Simulation summary

Task: estimate the DD-PBE0 on HSE06 geometries result for Sc on Mg's site next to Ti on Mg's site in MgO [Fm-3m] (charge 0, spin 3/2, about C2v symmetry, nucleus: Ti with 6 O at 2.17 to 2.23 Å, part of the defect and with the most spin) (remark: transition-metal guests' couplings missed their lab check; much of the isotropic part may be the PAW potential's error; the orbital term is left out, and may be large).
Answer: A<sub>iso</sub>(⁴⁷Ti) 25.7 MHz

Task: estimate the HSE result for an Al–Mn defect pair (Al<sub>Ga</sub>–Mn<sub>Ga</sub>) in gallium nitride (GaN) (charge -1, spin 5/2, about C1 symmetry, nucleus: Al with 4 N at 1.85 to 1.91 Å, part of the defect, 3.18 Å from the atom with the most spin) (remark: the isotropic part lacks core polarization).
Answer: ²⁷Al principal hyperfine constant A<sub>ii</sub> (smallest in magnitude) 1.72 MHz, intermediate-magnitude principal value of the ²⁷Al hyperfine tensor 2.01 MHz and principal ²⁷Al hyperfine coupling of largest magnitude 3.57 MHz

Q: What does GGA-PBEsol give for the band of the O-H stretch of hydrogen-bonded OH bonded to Si (the lower in wavenumber of 2 such; one mode per cell) at the reacting site before the step In-O-H* + HfCl4 → In-O-HfCl3* + HCl (earlier: InMe3 binds at O-H and loses Me as CH4, then H2O replaces the grafted group's Me with OH, releasing CH4 (twice)) on Q³ α-cristobalite SiO<sub>2</sub>(101) surface (4.9 SiOH nm⁻²) (computational cell 1.6 nm² in area)?
A: The mean bond distance of the stretching bonds is 1.005 angstrom.

Task: estimate the RPBE on rescaled rev-vdW-DF2 geometries result for Cl diffusing outward at the Ru(0001) surface (Cl coverage 1.7 nm⁻², outward, lowest-energy site at 2.15–4.3 Å depth → lowest-energy surface site) (remark: not checked against measurements; metastable, as a structure with a displaced host atom lies over 1 eV lower; the saddle leads to a state with a displaced host atom; not the effective barrier, as the route passes a lower minimum that would trap the atom).
Answer: transition-state energy relative to the initial state, excluding zero-point energy 0.10 eV